Relaxed structures from a DFT study of an O vacancy near the interface of amorphous ZrO2 on amorphous Al2O3

They can include metastable forms and reference structures, such as a clean host or a free molecule. Learned potentials proposed many of the starting structures, and made any amorphous part.

A periodic cell (Al52O157Zr40, charge +2), relaxed in r2SCAN:
249
Lattice="11 0 0 0 11 0 0 0 23.5601" pbc="T T T"
O 0.712 4.492 0.104
Zr 0.016 6.516 0.169
Zr 1.12 9.447 0.269
Zr 4.598 2.215 0.419
O 2.318 0.121 0.487
O 9.602 3.07 0.512
O 3.838 5.334 0.494
O 6.957 7.171 0.492
Zr 8.094 1.792 0.802
O 9.873 8.136 0.989
Zr 7.925 8.837 1.024
Zr 4.408 9.977 1.034
O 1.375 7.62 1.42
O 4.311 7.692 1.446
O 8.483 10.902 1.379
O 0.845 1.912 1.604
O 7.435 4.925 1.574
O 6.213 9.742 1.775
Zr 5.405 5.722 1.891
O 4.305 0.997 1.982
O 4.953 3.614 2.081
Zr 0.019 3.772 2.145
O 10.205 5.737 2.08
O 0.575 9.94 2.212
O 6.929 1.605 2.592
Zr 1.991 0.55 2.711
O 3.183 9.768 2.68
Zr 10.653 8.153 2.896
O 1.687 4.274 3.008
O 8.481 8.957 3.088
O 6.71 6.705 3.32
Zr 3.004 7.816 3.25
Zr 8.343 5.336 3.371
O 3.998 6.025 3.415
Zr 7.398 10.744 3.358
Zr 5.162 2.298 3.593
O 9.531 3.575 3.607
O 1.22 7.053 3.907
O 3.264 1.506 4.094
O 8.988 0.688 4.225
O 6.96 3.919 4.221
O 9.467 6.972 4.311
O 0.905 0.735 4.403
O 6.072 9.591 4.478
Zr 2.774 4.782 4.578
Zr 7.509 7.924 4.849
O 10.972 9.035 4.801
O 4.44 3.679 4.938
Zr 8.376 2.505 5.008
O 6.44 1.485 5.212
O 3.453 8.255 5.184
Zr 10.357 10.8 5.517
O 1.667 3.312 5.57
O 7.617 5.97 5.644
Zr 0.177 7.152 5.728
O 8.531 9.553 5.735
Zr 2.276 1.366 5.906
Zr 5.955 4.683 6.06
O 1.754 5.823 6.056
Zr 4.812 9.366 6.148
O 4.127 0.372 6.346
O 10.046 1.921 6.255
O 10.309 5.434 6.451
O 4.279 5.819 6.469
O 6.483 8.231 6.618
O 7.879 3.551 6.706
O 1.244 10.836 6.706
Zr 0.78 4.121 7.214
Zr 5.761 1.317 7.256
O 1.067 8.027 7.353
Zr 2.941 6.863 7.546
O 5.311 3.271 7.57
Zr 8.575 5.35 7.559
O 9.922 10.444 7.609
O 7.724 0.818 7.723
Zr 7.887 9.487 7.669
O 1.806 2.355 7.899
O 8.967 7.567 7.947
O 5.864 10.259 7.923
O 6.549 5.505 7.953
O 3.751 8.713 7.962
Zr 9.532 1.586 8.218
O 10.106 3.696 8.4
Zr 0.772 9.837 8.404
O 1.679 5.383 8.518
O 4.423 1.184 9.037
Zr 5.311 4.629 9.241
O 4.013 6.212 9.31
O 0.062 0.773 9.482
Zr 4.372 10.055 9.503
O 2.32 10.637 9.499
O 8.718 5.56 9.585
O 8.481 9.483 9.712
Zr 2.183 1.775 9.813
O 3.535 3.65 10.047
Zr 9.444 7.479 9.986
O 8.95 2.136 10.079
O 0.104 8.744 10.052
O 5.771 8.519 10.268
O 6.453 3.433 10.387
O 2.229 7.351 10.442
Zr 2.126 5.273 10.517
O 0.918 3.576 10.613
Zr 9.611 3.993 10.602
O 5.824 10.967 10.803
Zr 5.301 1.843 10.888
Zr 4.354 7.252 11.039
O 10.732 6.043 11.091
O 5.719 5.675 11.258
O 3.564 9.219 11.347
Zr 7.26 9.639 11.279
Zr 10.156 0.768 11.4
O 3.489 1.395 11.446
O 8.234 7.685 11.611
Zr 1.519 8.895 11.678
O 1.169 1.319 11.809
O 8.157 0.45 11.988
Al 6.556 4.322 12.111
O 8.333 4.428 12.148
O 10.151 2.652 12.238
O 3.199 5.885 12.232
O 10.837 10.026 12.346
Al 0.854 3.087 12.374
O 5.955 2.584 12.746
Al 10.866 6.225 12.865
Al 2.618 1.136 12.965
O 1.151 7.45 13.108
O 0.697 4.709 13.178
Al 7.83 7.427 13.326
O 7.101 9.108 13.27
O 2.046 10.394 13.434
Al 8.214 1.36 13.527
O 2.204 2.84 13.525
O 9.247 6.334 13.707
O 4.158 0.667 13.843
Al 2.818 6.584 13.842
O 9.797 0.71 13.943
O 6.664 4.819 13.89
Al 8.422 4.605 14.096
O 3.615 8.217 14.059
Al 0.273 10.64 14.091
Al 5.471 1.738 14.246
O 8.623 2.854 14.414
Al 3.566 10.016 14.437
O 6.887 0.656 14.5
O 4.435 5.965 14.636
Al 1.542 4.039 14.825
Al 6.837 9.905 14.839
O 6.851 7.274 14.905
O 0.853 1.175 15.07
Al 10.227 2.132 15.113
Al 5.505 4.739 15.231
O 1.978 5.785 15.237
Al 4.958 7.618 15.178
O 5.207 9.53 15.391
O 10.774 9.634 15.444
O 5.229 2.966 15.485
O 10.833 3.828 15.473
O 8.168 9.288 15.83
O 8.426 5.176 15.938
O 2.998 10.712 15.967
Al 2.175 1.287 16.234
O 2.384 3.143 16.153
Al 8.175 7.422 16.164
O 9.922 7.113 16.416
O 9.626 1.255 16.521
Al 10.198 5.174 16.594
Al 9.335 10.453 16.572
Al 0.032 8.456 16.731
O 4.349 7.459 16.829
O 5.868 4.956 17.023
Al 2.195 6.228 16.981
Al 5.469 2.454 17.234
Al 4.318 10.317 17.181
O 5.226 0.786 17.256
O 1.614 7.912 17.34
O 7.209 2.86 17.511
Al 7.634 4.649 17.485
O 0.656 5.521 17.529
O 7.336 7.223 17.7
O 7.997 0.009 17.802
Al 8.48 1.688 17.757
O 2.436 1.517 17.939
Al 2.517 3.362 17.943
O 10.316 9.698 17.852
O 3.16 5.188 18.035
Al 5.595 7.677 18.02
O 9.538 4.348 18.088
O 5.541 9.411 18.217
O 2.973 10.066 18.419
O 4.373 3.171 18.517
Al 4.874 4.99 18.576
Al 2.123 8.651 18.878
Al 6.924 10.235 18.917
O 1.135 3.556 19.104
Al 0.11 5.058 19.218
O 7.593 5.13 19.233
O 9.103 2.061 19.328
O 5.279 6.586 19.336
Al 8.021 6.954 19.444
Al 2.636 0.503 19.458
Al 10.663 10.374 19.454
O 9.753 6.824 19.64
O 7.697 8.847 19.693
O 0.816 0.633 19.755
Al 8.777 3.839 19.77
O 0.668 8.979 19.848
O 1.107 6.216 20.207
O 3.026 7.908 20.173
O 6.666 0.436 20.262
Al 0.944 2.324 20.361
O 5.312 4.409 20.396
O 2.705 2.015 20.452
Al 3.941 3.216 20.56
Al 0 7.543 20.608
O 9.404 10.784 20.589
Al 8.231 1.282 20.713
O 10.229 4.226 20.721
O 3.696 10.644 20.782
Al 2.678 6.299 21.01
O 7.806 3.039 21.057
Al 5.738 6.043 21.105
O 7.266 6.95 21.147
O 2.958 4.528 21.345
Al 3.946 8.896 21.348
Al 5.244 0.287 21.435
Al 7.219 8.682 21.378
O 5.017 2.213 21.592
O 5.639 9.365 21.649
Al 6.335 3.438 21.828
O 4.366 6.929 21.888
O 0.4 2.397 22.072
O 0.084 8.062 22.315
Al 9.452 10.619 22.342
O 8.396 1.009 22.491
Al 10.306 3.835 22.534
O 6.375 5.046 22.534
O 8.332 9.275 22.597
O 2.01 6.378 22.734
O 9.379 5.48 22.925
O 3.145 8.866 23.044
O 0.016 10.939 23.039
Al 2.487 4.527 23.114
O 5.091 0.328 23.224
Al 1.242 1.51 23.433
O 2.734 2.753 23.419
O 6.525 2.71 23.515
Al 7.711 5.666 23.494
Al 3.511 7.058 23.511

A periodic cell (Al52O157Zr40, charge +1, net moment 1 μB), relaxed in r2SCAN:
249
Lattice="11 0 0 0 11 0 0 0 23.5601" pbc="T T T"
O 0.69 4.499 0.135
Al 3.267 7.124 0.083
Zr 0.006 6.547 0.156
Zr 4.609 2.241 0.418
Zr 1.098 9.451 0.374
O 9.596 3.082 0.514
O 7.061 7.238 0.514
O 2.299 0.135 0.577
O 3.71 5.399 0.551
Zr 8.115 1.777 0.825
O 10.079 8.275 1.049
Zr 4.465 9.971 1.045
Zr 8.021 8.899 1.069
O 1.648 7.538 1.277
O 4.359 7.762 1.418
O 8.578 10.922 1.435
O 7.427 4.97 1.587
O 0.835 1.925 1.662
O 6.295 9.802 1.769
Zr 5.339 5.776 1.866
O 4.33 1.059 1.991
O 4.989 3.655 1.999
Zr 10.99 3.788 2.149
O 10.202 5.85 2.114
O 0.754 9.791 2.393
O 6.955 1.604 2.606
O 3.328 9.854 2.728
Zr 2.069 0.578 2.761
O 1.614 4.306 3.052
Zr 10.634 8.039 3.05
O 8.486 8.922 3.124
Zr 2.959 7.914 3.254
Zr 8.285 5.329 3.384
O 3.928 6.131 3.37
O 6.638 6.684 3.379
Zr 7.41 10.762 3.448
Zr 5.17 2.368 3.581
O 9.482 3.581 3.568
O 1.238 7.043 3.919
O 3.29 1.57 4.119
O 9.055 0.718 4.217
O 6.938 3.914 4.218
O 9.381 6.944 4.397
O 0.966 0.731 4.467
O 6.037 9.554 4.469
Zr 2.65 4.978 4.588
O 4.392 3.892 4.69
Zr 7.445 7.929 4.877
Zr 8.345 2.494 5.021
O 10.897 8.953 4.964
O 6.465 1.44 5.168
O 3.409 8.359 5.191
Zr 10.4 10.818 5.525
O 1.791 3.382 5.631
O 7.511 5.972 5.717
O 8.464 9.644 5.659
Zr 2.331 1.4 5.966
Zr 5.813 4.748 5.965
Zr 10.884 7.136 6.053
Zr 4.765 9.44 6.148
O 1.571 5.899 6.151
O 4.147 0.408 6.303
O 10.035 1.968 6.289
O 10.16 5.163 6.289
O 4.143 5.903 6.408
O 7.688 3.446 6.723
O 6.489 8.306 6.675
O 1.289 10.856 6.778
O 4.85 3.267 7.19
Zr 0.71 4.11 7.188
Zr 5.763 1.433 7.406
O 1.08 8.084 7.447
Zr 8.47 5.235 7.542
O 7.78 0.8 7.646
Zr 2.867 6.904 7.618
Zr 7.809 9.684 7.586
O 9.916 10.451 7.59
O 9.365 7.315 7.675
O 1.573 2.327 7.918
O 5.819 10.363 7.944
O 6.405 5.32 7.971
O 3.758 8.736 8.001
Zr 9.541 1.612 8.257
O 9.999 3.728 8.432
Zr 0.738 9.869 8.447
O 1.504 5.456 8.536
O 4.006 1.046 8.885
Zr 5.088 4.241 9.016
O 6.181 2.448 9.219
O 4.019 6.076 9.347
O 10.984 0.744 9.534
O 8.377 9.261 9.521
Zr 4.307 10.115 9.514
O 8.594 5.571 9.584
Zr 2.231 1.784 9.781
O 3.216 3.663 9.808
O 2.188 10.478 9.779
Zr 9.472 7.434 9.891
O 8.917 2.178 10.142
O 0.044 8.731 10.07
O 2.261 7.432 10.315
O 5.791 8.448 10.276
Zr 2.074 5.313 10.461
O 0.822 3.664 10.618
Zr 9.63 4.044 10.604
O 5.844 10.957 10.7
Zr 4.281 7.336 10.971
Zr 5.638 1.905 11.095
O 5.646 4.139 11.056
O 10.709 6.061 11.068
Zr 7.277 9.59 11.217
O 3.721 1.608 11.447
O 3.622 9.203 11.42
Zr 10.169 0.856 11.475
O 8.396 7.751 11.595
Zr 1.525 9.006 11.598
O 1.296 1.416 11.761
O 8.206 0.344 11.955
O 8.335 4.496 12.175
O 3.324 5.942 12.176
O 10.193 2.736 12.278
Al 6.625 4.816 12.28
O 10.913 10.105 12.333
Al 0.909 3.149 12.366
Al 10.864 6.274 12.847
Al 2.759 1.213 12.908
O 6.473 2.169 12.933
O 1.191 7.472 13.013
O 0.782 4.788 13.158
Al 7.762 7.375 13.243
O 7.05 9.07 13.212
O 2.108 10.475 13.404
Al 8.115 1.372 13.521
O 2.242 2.875 13.547
O 9.246 6.334 13.724
O 4.262 0.643 13.824
Al 2.813 6.599 13.798
O 9.818 0.767 13.867
O 6.681 4.711 14.033
O 3.599 8.208 14.111
Al 0.317 10.696 14.084
Al 8.478 4.581 14.172
Al 5.619 1.565 14.406
Al 3.589 10.02 14.426
O 8.646 2.844 14.472
O 4.447 5.916 14.622
O 7.03 0.5 14.704
Al 1.564 4.075 14.834
O 6.844 7.295 14.918
Al 6.88 9.743 14.857
O 0.851 1.202 15.098
Al 10.225 2.135 15.102
O 2.006 5.82 15.235
Al 4.952 7.578 15.186
Al 5.452 4.673 15.299
O 10.839 3.864 15.441
O 5.215 9.494 15.426
O 10.813 9.645 15.408
O 5.239 2.889 15.521
O 8.233 9.198 15.85
O 3.042 10.758 15.948
O 8.449 5.219 15.977
Al 2.191 1.315 16.237
O 2.394 3.175 16.171
Al 8.216 7.341 16.154
O 9.985 7.097 16.422
O 9.631 1.235 16.512
Al 10.251 5.195 16.611
Al 9.336 10.434 16.562
Al 0.071 8.468 16.701
O 4.35 7.384 16.844
Al 2.266 6.244 16.988
O 5.871 4.909 17.059
Al 4.346 10.315 17.171
O 5.264 0.776 17.293
Al 5.495 2.445 17.293
O 1.642 7.916 17.335
O 7.241 2.851 17.52
Al 7.658 4.646 17.508
O 0.726 5.493 17.528
O 7.352 7.182 17.705
Al 8.495 1.658 17.76
O 10.358 9.706 17.828
O 8.022 10.975 17.825
O 2.473 1.53 17.942
Al 2.534 3.376 17.965
Al 5.61 7.653 18.024
O 9.58 4.363 18.102
O 3.2 5.176 18.063
O 5.557 9.387 18.205
O 2.987 10.069 18.397
O 4.404 3.162 18.575
Al 4.907 4.985 18.634
Al 2.141 8.653 18.878
Al 6.931 10.21 18.935
O 1.157 3.539 19.132
Al 0.143 5.042 19.215
O 7.606 5.105 19.248
O 9.103 2.06 19.334
O 5.306 6.591 19.37
Al 10.687 10.374 19.439
Al 2.667 0.497 19.457
Al 8.002 6.935 19.478
O 9.735 6.832 19.659
O 7.669 8.816 19.734
O 0.842 0.631 19.753
Al 8.803 3.835 19.786
O 0.683 8.979 19.841
O 1.126 6.234 20.154
O 3.05 7.911 20.163
O 6.68 0.422 20.275
Al 0.977 2.308 20.393
O 5.331 4.428 20.447
O 2.732 1.997 20.474
Al 3.961 3.209 20.58
Al 0.006 7.541 20.597
O 9.429 10.782 20.578
Al 8.24 1.279 20.73
O 10.25 4.236 20.736
O 3.726 10.626 20.768
Al 2.683 6.303 21.006
O 7.83 3.049 21.083
Al 5.687 6.07 21.191
O 7.254 6.922 21.201
O 2.966 4.52 21.346
Al 5.254 0.276 21.449
Al 7.225 8.661 21.437
Al 3.943 8.871 21.392
O 5.047 2.216 21.598
O 5.644 9.351 21.705
Al 6.357 3.453 21.858
O 4.299 6.946 21.949
O 0.411 2.397 22.096
O 0.04 8.06 22.301
Al 9.495 10.613 22.329
O 8.423 0.99 22.501
Al 10.309 3.84 22.547
O 6.324 5.057 22.619
O 8.379 9.274 22.611
O 1.922 6.343 22.655
O 9.377 5.49 22.94
O 3.081 8.916 23.044
Al 2.457 4.536 23.113
O 0.029 10.948 23.081
O 5.079 0.341 23.229
O 2.726 2.763 23.434
Al 1.238 1.517 23.487
O 6.559 2.689 23.516
Al 7.709 5.699 23.512

A periodic cell (Al52O157Zr40, charge +1, net moment 1 μB), relaxed in r2SCAN:
249
Lattice="11 0 0 0 11 0 0 0 23.5601" pbc="T T T"
O 0.693 4.506 0.133
Al 3.263 7.131 0.095
Zr 0.005 6.556 0.152
Zr 4.612 2.249 0.427
Zr 1.106 9.461 0.384
O 9.601 3.086 0.516
O 7.072 7.26 0.473
O 2.305 0.143 0.575
O 3.71 5.404 0.551
Zr 8.124 1.778 0.834
O 10.092 8.281 1.048
Zr 4.475 9.977 1.049
Zr 8.033 8.905 1.08
O 1.655 7.543 1.27
O 4.369 7.764 1.42
O 8.595 10.923 1.413
O 7.422 4.988 1.581
O 0.841 1.931 1.661
O 6.305 9.811 1.772
Zr 5.339 5.777 1.874
O 4.336 1.062 1.99
O 4.991 3.656 1.996
O 10.213 5.857 2.107
Zr 10.996 3.796 2.152
O 0.761 9.796 2.393
O 6.962 1.602 2.599
O 3.33 9.858 2.716
Zr 2.076 0.582 2.766
O 1.624 4.306 3.047
Zr 10.648 8.027 3.054
O 8.495 8.927 3.124
Zr 2.975 7.918 3.26
Zr 8.279 5.33 3.395
O 3.94 6.13 3.377
O 6.644 6.701 3.362
Zr 7.411 10.763 3.466
Zr 5.181 2.368 3.587
O 9.485 3.585 3.563
O 1.258 7.032 3.913
O 3.317 1.543 4.133
O 9.07 0.714 4.196
O 6.933 3.903 4.207
O 9.392 6.94 4.389
O 0.971 0.734 4.458
O 6.04 9.556 4.471
Zr 2.651 4.98 4.592
O 4.391 3.889 4.687
Zr 7.455 7.929 4.875
Zr 8.361 2.484 5.011
O 10.91 8.941 4.96
O 6.48 1.418 5.149
O 3.426 8.384 5.173
Zr 10.409 10.811 5.518
O 1.797 3.378 5.624
O 8.468 9.65 5.646
O 7.529 5.954 5.675
Zr 2.335 1.397 5.972
Zr 5.814 4.747 5.964
Zr 10.897 7.131 6.062
O 1.594 5.899 6.162
Zr 4.774 9.445 6.162
O 10.046 1.942 6.272
O 10.196 5.15 6.279
O 4.141 0.419 6.37
O 4.156 5.909 6.414
O 7.711 3.432 6.708
O 6.498 8.298 6.667
O 1.292 10.845 6.764
O 4.878 3.272 7.19
Zr 0.75 4.103 7.207
Zr 5.787 1.438 7.415
Zr 8.499 5.216 7.513
O 1.097 8.072 7.454
O 7.798 0.788 7.63
Zr 2.878 6.89 7.646
O 9.375 7.309 7.641
Zr 7.823 9.675 7.584
O 9.93 10.437 7.583
O 1.637 2.31 7.919
O 6.437 5.335 7.94
O 3.762 8.732 7.976
O 5.84 10.357 7.955
Zr 9.561 1.597 8.247
O 10.04 3.7 8.41
Zr 0.755 9.863 8.447
O 1.537 5.441 8.551
O 4.124 1.062 9.036
Zr 5.132 4.278 9.029
O 6.249 2.466 9.181
O 4.05 6.078 9.379
O 0.015 0.735 9.522
O 8.639 5.543 9.539
O 8.4 9.243 9.506
Zr 4.327 10.05 9.53
Zr 2.236 1.773 9.824
O 3.262 3.636 9.807
O 2.223 10.469 9.768
Zr 9.482 7.409 9.883
O 8.946 2.169 10.122
O 0.061 8.719 10.058
O 5.781 8.444 10.197
O 2.281 7.403 10.353
Zr 2.132 5.301 10.489
O 0.855 3.655 10.633
Zr 9.661 4.038 10.592
O 5.823 10.896 10.785
Zr 5.525 1.839 10.951
O 5.656 4.163 11.026
Zr 4.373 7.309 11.044
O 10.706 6.058 11.068
Zr 7.301 9.549 11.209
Zr 10.159 0.83 11.457
O 3.649 1.603 11.499
O 8.352 7.675 11.544
O 3.647 9.164 11.452
Zr 1.533 8.966 11.598
O 1.261 1.401 11.787
O 8.223 0.278 11.921
O 8.399 4.505 12.159
O 3.282 5.901 12.214
O 10.175 2.705 12.273
O 10.893 10.075 12.323
Al 0.879 3.142 12.376
Al 6.727 4.092 12.36
O 6.64 2.314 12.628
Al 10.829 6.278 12.846
Al 2.717 1.226 12.957
O 1.166 7.464 13.034
O 0.708 4.774 13.182
Al 7.629 7.271 13.173
O 7.102 9.038 13.194
O 2.071 10.461 13.387
Al 8.041 1.397 13.453
O 2.202 2.89 13.563
O 9.206 6.351 13.727
Al 2.789 6.586 13.815
O 4.194 0.666 13.907
O 9.75 0.753 13.867
O 6.716 4.788 13.977
Al 0.264 10.683 14.054
Al 8.518 4.629 14.179
O 3.549 8.202 14.154
Al 3.511 9.998 14.403
O 8.6 2.864 14.451
O 6.968 0.497 14.604
O 4.414 5.94 14.688
Al 1.516 4.066 14.835
Al 6.898 9.716 14.801
O 6.801 7.322 14.946
Al 5.417 1.269 14.99
O 0.814 1.196 15.063
Al 10.172 2.134 15.061
Al 5.494 4.724 15.249
O 1.965 5.803 15.246
Al 4.934 7.6 15.198
O 10.787 3.866 15.449
O 5.204 9.553 15.384
O 10.79 9.658 15.413
O 5.27 2.975 15.464
O 8.213 9.227 15.863
O 8.424 5.239 15.989
O 2.946 10.687 15.952
Al 8.205 7.366 16.139
Al 2.128 1.281 16.236
O 2.338 3.146 16.179
O 9.973 7.106 16.421
O 9.632 1.254 16.507
Al 9.335 10.454 16.544
Al 10.222 5.199 16.616
Al 0.056 8.478 16.7
O 5.179 0.897 16.793
O 4.396 7.513 16.88
Al 2.199 6.222 16.988
O 5.866 4.878 17.067
Al 4.333 10.291 17.094
Al 5.488 2.597 17.245
O 1.632 7.914 17.329
O 7.237 2.844 17.547
Al 7.659 4.65 17.521
O 0.685 5.489 17.546
O 7.367 7.218 17.716
O 8.011 0.018 17.824
Al 8.529 1.688 17.773
O 10.34 9.72 17.828
O 2.494 1.499 17.936
Al 2.526 3.353 17.958
O 3.19 5.184 18.038
O 9.55 4.345 18.097
Al 5.654 7.754 18.051
O 5.613 9.526 18.173
O 3.041 10.066 18.399
O 4.393 3.154 18.556
Al 4.891 5.039 18.628
Al 2.166 8.652 18.861
Al 7.013 10.217 18.982
O 1.15 3.533 19.125
Al 0.139 5.044 19.234
O 7.603 5.117 19.255
O 9.131 2.069 19.352
O 5.322 6.644 19.362
Al 10.691 10.372 19.439
Al 2.668 0.488 19.469
Al 8.013 6.931 19.483
O 9.749 6.822 19.654
O 0.848 0.627 19.754
Al 8.801 3.846 19.793
O 7.677 8.803 19.759
O 0.697 8.979 19.817
O 1.139 6.236 20.15
O 3.054 7.919 20.165
O 6.687 0.446 20.273
Al 0.977 2.308 20.394
O 5.303 4.458 20.412
O 2.735 2.005 20.46
Al 3.954 3.225 20.585
Al 0.02 7.546 20.588
O 9.424 10.778 20.57
Al 8.253 1.296 20.739
O 10.251 4.245 20.738
O 3.728 10.634 20.776
Al 2.687 6.312 21.016
O 7.82 3.059 21.072
Al 5.688 6.079 21.185
O 7.266 6.91 21.206
O 2.958 4.525 21.35
Al 3.946 8.873 21.4
Al 5.259 0.282 21.453
Al 7.23 8.641 21.471
O 5.048 2.232 21.587
O 5.652 9.357 21.689
Al 6.359 3.451 21.869
O 4.303 6.951 21.947
O 0.414 2.402 22.093
O 0.037 8.065 22.288
Al 9.501 10.619 22.331
O 8.441 1.006 22.496
Al 10.314 3.847 22.555
O 6.318 5.056 22.606
O 8.388 9.284 22.614
O 1.924 6.353 22.656
O 9.377 5.491 22.937
O 3.092 8.921 23.047
Al 2.457 4.542 23.119
O 0.042 10.952 23.068
O 5.088 0.348 23.226
O 2.73 2.767 23.43
Al 1.242 1.522 23.489
O 6.565 2.686 23.513
Al 7.706 5.707 23.503

A periodic cell (Al52O157Zr40, charge -1, net moment 1 μB), relaxed in r2SCAN:
249
Lattice="11 0 0 0 11 0 0 0 23.5601" pbc="T T T"
O 0.705 4.493 0.104
Zr 0.035 6.554 0.148
Al 3.27 7.128 0.077
Zr 4.623 2.239 0.43
O 6.974 7.209 0.444
Zr 1.112 9.456 0.385
O 9.606 3.074 0.492
O 3.724 5.407 0.538
O 2.316 0.148 0.566
Zr 8.132 1.762 0.817
O 10.157 8.329 1.009
Zr 4.486 9.961 1.034
Zr 8.039 8.756 1.148
O 1.699 7.535 1.235
O 4.368 7.771 1.404
O 8.56 10.908 1.44
O 0.84 1.922 1.647
O 7.428 4.979 1.553
O 6.301 9.766 1.761
Zr 5.36 5.814 1.867
O 4.379 1.066 2
O 4.996 3.678 1.982
Zr 10.991 3.792 2.143
O 10.278 5.835 2.096
O 0.789 9.798 2.387
O 6.995 1.678 2.609
O 3.346 9.874 2.71
Zr 2.071 0.583 2.757
O 1.63 4.278 3.046
Zr 10.573 8.019 3.048
Zr 2.934 7.936 3.237
O 8.529 9.031 3.201
Zr 8.336 5.406 3.319
O 6.663 6.755 3.348
O 3.927 6.166 3.365
Zr 7.395 10.797 3.369
O 9.484 3.584 3.545
Zr 5.171 2.429 3.596
O 1.254 7.008 3.896
O 3.279 1.609 4.104
O 6.935 3.995 4.21
O 8.983 0.702 4.319
O 9.393 6.96 4.432
O 0.954 0.747 4.458
O 6.09 9.64 4.509
Zr 2.619 5.029 4.571
O 4.377 3.948 4.695
Zr 7.455 7.972 4.91
Zr 8.333 2.549 5.018
O 10.967 8.964 4.962
O 6.408 1.564 5.197
O 3.424 8.423 5.152
Zr 10.406 10.806 5.541
O 1.785 3.427 5.635
O 7.488 6.045 5.765
O 8.572 9.523 5.769
Zr 2.316 1.442 5.953
Zr 5.819 4.785 5.975
Zr 10.889 7.174 6.081
O 1.581 5.943 6.175
Zr 4.753 9.486 6.157
O 4.129 0.455 6.299
O 10.054 2.025 6.292
O 10.169 5.186 6.292
O 4.162 5.967 6.439
O 7.693 3.5 6.716
O 6.465 8.361 6.694
O 1.297 10.888 6.781
O 4.84 3.316 7.207
Zr 0.712 4.147 7.203
Zr 5.753 1.48 7.4
O 1.098 8.124 7.467
O 7.79 0.843 7.604
Zr 8.478 5.28 7.561
Zr 7.798 9.733 7.613
O 9.938 10.507 7.622
Zr 2.879 6.93 7.658
O 9.412 7.303 7.71
O 1.579 2.363 7.92
O 5.808 10.423 7.947
O 6.418 5.342 7.999
O 3.751 8.785 7.995
Zr 9.56 1.646 8.245
O 9.996 3.768 8.45
Zr 0.765 9.906 8.466
O 1.521 5.485 8.556
O 3.981 1.067 8.888
Zr 5.105 4.268 9.044
O 6.183 2.464 9.219
O 4.053 6.108 9.392
O 0.027 0.792 9.537
O 8.388 9.288 9.508
Zr 4.323 10.134 9.539
O 8.583 5.605 9.611
Zr 2.243 1.816 9.787
O 3.221 3.688 9.823
O 2.204 10.479 9.83
Zr 9.495 7.459 9.917
O 8.93 2.177 10.142
O 0.072 8.753 10.068
O 5.793 8.5 10.217
O 2.291 7.449 10.346
Zr 2.09 5.343 10.492
O 0.824 3.697 10.642
Zr 9.597 4.063 10.632
O 5.862 0.006 10.69
Zr 4.378 7.339 11.033
Zr 5.651 1.964 11.126
O 5.651 4.137 11.081
O 10.698 6.074 11.091
Zr 7.284 9.624 11.213
Zr 10.19 0.869 11.469
O 3.734 1.627 11.469
O 3.668 9.195 11.465
O 8.48 7.863 11.613
Zr 1.556 9.001 11.604
O 1.306 1.437 11.774
O 8.239 0.328 11.959
O 8.266 4.461 12.152
Al 6.561 5.069 12.243
O 3.291 5.935 12.197
O 10.193 2.738 12.295
O 10.935 10.119 12.321
Al 0.903 3.17 12.375
Al 2.76 1.222 12.917
Al 10.81 6.285 12.875
O 6.481 2.073 12.96
O 1.159 7.472 13.038
Al 7.576 7.31 13.111
O 0.744 4.795 13.193
O 6.946 9.065 13.173
O 2.109 10.468 13.407
Al 8.111 1.326 13.538
O 2.238 2.89 13.558
O 9.166 6.307 13.706
O 4.244 0.63 13.848
Al 2.768 6.587 13.805
O 9.816 0.746 13.881
O 6.622 4.648 14.007
Al 8.404 4.545 14.103
O 3.568 8.187 14.137
Al 0.316 10.682 14.076
Al 5.629 1.507 14.428
Al 3.575 10.004 14.433
O 8.635 2.82 14.475
O 7.037 0.434 14.735
O 4.397 5.878 14.66
Al 1.547 4.066 14.844
Al 6.86 9.661 14.849
O 6.777 7.325 14.932
O 0.851 1.19 15.093
Al 10.216 2.118 15.101
Al 4.918 7.539 15.197
Al 5.426 4.624 15.28
O 1.968 5.811 15.25
O 10.817 9.631 15.405
O 5.232 2.837 15.535
O 10.839 3.826 15.467
O 5.184 9.485 15.451
O 8.238 9.159 15.834
O 8.42 5.202 15.961
O 3.027 10.741 15.957
Al 8.206 7.289 16.096
Al 2.187 1.3 16.232
O 2.393 3.163 16.175
O 9.981 7.064 16.394
O 9.625 1.208 16.51
Al 9.322 10.405 16.546
Al 10.231 5.166 16.595
Al 0.053 8.441 16.689
O 4.331 7.369 16.863
Al 2.242 6.221 16.993
O 5.854 4.872 17.052
Al 4.354 10.278 17.157
O 5.251 0.748 17.327
Al 5.486 2.416 17.301
O 1.626 7.895 17.328
O 7.234 2.821 17.54
Al 7.642 4.624 17.496
O 0.701 5.471 17.53
O 7.363 7.154 17.687
Al 8.493 1.626 17.761
O 10.342 9.679 17.822
O 8.017 10.943 17.823
O 2.45 1.511 17.941
Al 2.518 3.354 17.966
Al 5.623 7.625 18.011
O 9.562 4.321 18.084
O 3.179 5.159 18.07
O 5.567 9.355 18.209
O 2.992 10.045 18.388
O 4.381 3.138 18.566
Al 4.892 4.963 18.622
Al 2.143 8.632 18.861
Al 6.939 10.173 18.943
O 1.137 3.517 19.131
Al 0.123 5.029 19.212
O 7.606 5.08 19.239
O 9.127 2.014 19.33
Al 2.67 0.473 19.447
O 5.313 6.566 19.355
Al 10.68 10.342 19.438
Al 8.01 6.91 19.462
O 9.75 6.788 19.627
O 7.684 8.784 19.746
O 0.842 0.596 19.751
Al 8.796 3.797 19.767
O 0.683 8.948 19.818
O 1.134 6.206 20.142
O 3.053 7.894 20.145
O 6.694 0.394 20.27
Al 0.972 2.276 20.383
O 5.326 4.401 20.417
O 2.726 1.976 20.463
Al 3.958 3.187 20.569
Al 0.011 7.511 20.576
O 9.434 10.73 20.598
Al 8.26 1.234 20.731
O 10.229 4.224 20.727
O 3.736 10.61 20.751
Al 2.694 6.287 20.991
O 7.824 3.002 21.052
Al 5.694 6.039 21.168
O 7.265 6.886 21.187
O 2.974 4.503 21.334
Al 5.264 0.255 21.442
Al 3.954 8.851 21.375
Al 7.235 8.622 21.462
O 5.049 2.19 21.571
O 5.653 9.334 21.678
Al 6.361 3.412 21.836
O 4.312 6.928 21.921
O 0.416 2.387 22.082
O 0.033 8.034 22.264
Al 9.481 10.555 22.363
O 8.429 0.956 22.497
Al 10.322 3.843 22.54
O 6.334 5.015 22.574
O 1.938 6.338 22.634
O 8.372 9.218 22.655
O 9.383 5.495 22.939
O 3.101 8.914 23.019
Al 2.475 4.535 23.106
O 0.031 10.936 23.075
O 5.09 0.333 23.217
O 2.742 2.762 23.426
Al 1.246 1.516 23.48
O 6.569 2.662 23.496
Al 7.699 5.686 23.477
